DFT results

compound	space group	system	theory	remark	result
IrCl adsorbed on Ir(111) already carrying 7.8 CO adsorbates per square nanometre	-	A = 1.03 nm²	rev-vdW-DF2	this method missed its lab check on clean surfaces; the layer rearranges into a higher form than its reference, and a lower one may exist	E_form (ref. Ir(s), HCl(g), H2(g)) 0.69 eV; E_ads − E_ads(clean surface), positive if weaker 0.67 eV
InGaZnO4 (amorphous, low density, 4.75 g/cm³)	-	In atom (bonded to 5 O; 2.88 Å from the defect) at an O vacancy (charge +2; the missing O was bonded to 3 In; nearest metals In at 2.4 Å, In at 2.6 Å, In at 2.9 Å, Zn at 3.1 Å and In at 4.0 Å)	HSE06 on r2SCAN geometries	such values missed their lab check, which had only other elements; a learned potential made the glass	nuclear quadrupole interaction constant C_Q(¹¹⁵In) 432 MHz
H-covered Si(001)-2×1	-	reaction SiH3(g) + H* → SiH4(g) (abstraction by a radical) at a surface Si atom, 2.36 nm² cell	transition-state theory on ωB97M-V//r2SCAN+rVV10	r2SCAN+rVV10 missed its lab check on barriers; a barrierless path may exist	log10 of the reaction rate per free site in s⁻¹ from the gas at 1 Torr and 400 °C 3.7; log10 of the reaction rate per free site in s⁻¹ from the gas at 1 Torr and 600 °C 3.8; log10 of the reaction rate per free site in s⁻¹ from the gas at 1 Torr and 800 °C 3.8; log10 of the reaction rate per free site in s⁻¹ from the gas at 1 Torr and 1000 °C 3.9; log10(k/s⁻¹) from the adsorbed state at 400 °C 11.2; log10(k/s⁻¹) from the adsorbed state at 600 °C 11.5
tBuOH adsorbed on bare monoclinic HfO2(-111)	-	coverage 0.76 × 10¹⁴ cm⁻², molecular state	rev-vdW-DF2//r2SCAN+rVV10	at best metastable, as a reacted form is lower in r2SCAN+rVV10	adsorption energy, negative when adsorption is favourable -1.48 eV
α-quartz SiO2	-	N-P pair (N(O)–P(Si)), charge +1, spin 1/2, about C1 symmetry, nucleus: O with 1 P at 1.53 Å and 1 Si at 1.67 Å, 2.52 Å from the atom with the most spin	r2SCAN on HSE06 geometries	in a test radical the isotropic part was over 25% off the all-electron value	a_iso(¹⁷O) -18.1 MHz; ¹⁷O dipolar hyperfine coupling T (A∥ = a_iso + 2T) -8.81 MHz
ordered Ge0.25Si0.75	P-4m2	Te incorporated on the Ge sublattice, ordered compound, μi set to the pure elements	rev-vdW-DF2 with HSE06 band edges	not checked against measurements	energy of defect formation with the Fermi level at the gap centre 1.83 eV; most stable charge state with the Fermi level at midgap 2 e
Si + Pd system (two neutral atoms in free space)	-	lowest state found, E(AB) − E(A) − E(B)	scalar-relativistic MP2	not checked against measurements	E_int at R = 0.2 Å 11499.2 eV; E_int at R = 0.25 Å 7052.8 eV; E_int at R = 0.3 Å 4650.6 eV; E_int at R = 0.35 Å 3243.2 eV; E_int at R = 0.4 Å 2298.3 eV; E_int at R = 0.45 Å 1643.4 eV
AlI3 adsorbed on the clean Cu(111) surface	-	coverage 1.14 × 10¹⁴ cm⁻², molecular state	r2SCAN+rVV10	this method missed its lab check; partly dissociated, with a bond stretched by over 18%; counts from the monomer, though the vapour can be largely dimers	adsorption energy, negative when adsorption is favourable -2.82 eV